Simulation summary

When the etch step (*Ge)2(*GeH)GeH + Br(g) → (*Ge)2(*GeH)Ge• + HBr(g) (Br• taking H) on Ge(100)-(2×1), with one H on each dimer atom (1.28 nm² cell) is calculated with r2SCAN+rVV10 (remark: not checked against measurements; the path is probably at a poor site), the desorption energy E_des of the volatile product is 0.28 eV. When the etch step *Sn + *OH + HCl(g) → *Sn-Cl + H2O(g) (HCl turning OH into H2O; once the site has reacted with 1 HCl) on rutile-structured SnO2 (110) surface without adsorbates (cell area 1.29 nm²) is calculated with RPBE//r2SCAN+rVV10 (remark: not checked against measurements; a better way to the gas may need less; sensitive to the slab's thickness), the desorption energy E_des of the volatile product is 1.38 eV. We ran r2SCAN+rVV10 on the etch step *Zn + *OH + HF(g) → *Zn-F + H2O(g) (HF turning OH into H2O, with its F going to Zn) on OH-terminated a-InGaZnO4, 6.9 OH/nm² (1.16 nm² supercell) (remark: not checked against measurements; a better way to the gas may need less; one patch of a glass that a learned potential made; the surface is metastable, as it has a lower form) and found that its desorption energy of the product molecule is 1.57 eV. When the etch step *AlF + *F → AlF2(g) (the Al is an adatom, and takes F from the terrace) on Al(111) with 8.2×10¹⁴ F/cm² on its terrace (1.10 nm² supercell) is calculated with RPBE//r2SCAN+rVV10 (remark: not checked against measurements; includes a rearrangement of the surface; other bonds change too; the open-shell product is less sure), the desorption energy of the product molecule is 2.16 eV. We ran r2SCAN+rVV10 on the etch step (*O)2SiF2 + HF(g) + NH3(g) → (*O)SiF3 + *OH + NH3(g) (HF breaking the Si-O back bond, with NH3 as the proton's relay) on OH-terminated a-SiO2, 4.1 OH/nm² (initial bond lengths at one Si site: Si–F 1.58 and 1.58 Å, Si–O 1.59 and 1.61 Å, cell area 1.45 nm²) (remark: not checked against measurements; a better way to the gas may need less; one patch of a glass that a learned potential made; one site of one small amorphous model; the product is barely a minimum; the reference surface relaxed to a lower form; the surface is metastable, as it has a lower form) and found that its desorption energy of the product molecule is 0.85 eV. We ran RPBE//r2SCAN+rVV10 on the reaction Si-H* + VOCl3 → Si-VOCl2* + HCl (ligand exchange on a hydrogen-ended surface) on Si(100)-(2×1) with H-Si-Si-H surface dimers (1.18 nm² supercell) (remark: not checked against measurements; includes a rearrangement after desorption) and found that its desorption energy E_des (gaseous product) is -0.76 eV. We ran r2SCAN+rVV10 on the etch step (*C)3Si• + Br2(g) → (*C)3SiBr + Br(g) (the dangling bond taking Br from Br2) on 4H-SiC(0001):H (1 H per top Si) (cell area 0.98 nm²) (remark: not checked against measurements; on the hexagonally stacked one of this polytype's two terraces) and found that its desorption energy E_des of the volatile product is 0.35 eV. When the etch step *WO + *F → WOF(g) (the W is an adatom, and takes F from the terrace) on W(110) with 0.9×10¹⁴ F/cm² on its terrace (1.13 nm² supercell) is calculated with r2SCAN+rVV10 (remark: not checked against measurements; the open-shell product is less sure), the E_des of the product from its lowest-energy adsorbed state found is 6.48 eV. When the etch step (*Si)GeCl3 + Cl(g) → *Si• + GeCl4(g) (Cl• breaking the last Ge-Si back bond, from the Ge side; once the site has reacted with 2 Cl2) on Si0.5Ge0.5(100)-(2×1), with one Cl on each dimer atom (at a site where one Ge atom starts bonded to Cl at 2.17, Cl at 2.18, Cl at 2.19, Si at 2.53 Å, 1.22 nm² cell) is calculated with RPBE//r2SCAN+rVV10 (remark: not checked against measurements; includes the strain of a crowded layer; one random arrangement of the alloy), the desorption energy of the product molecule is -0.20 eV. When the etch step *OH + *OH → *O + H2O(g) (H2O forming from OH and a neighbouring OH; once the site has reacted with 2 HCl) on bare bixbyite In2O3(111) (1.78 nm² cell) is calculated with HSE06-D3(BJ)//r2SCAN+rVV10 (remark: not checked against measurements; a better way to the gas may need less; the product is barely a minimum), the desorption energy E_des of the volatile product is 1.16 eV. When the etch step (*N)SiF3 + PF3(g) → *N(PF2) + SiF4(g) (PF3 breaking the last Si-N back bond; once the site has reacted with 2 HF) on β-Si3N4(0001) with surface group densities of 6.0 nm⁻² for NH2 and 6.0 nm⁻² for NH (cell area 1.50 nm²) is calculated with r2SCAN+rVV10 (remark: not checked against measurements; a better way to the gas may need less), the desorption energy E_des of the volatile product is 0.31 eV.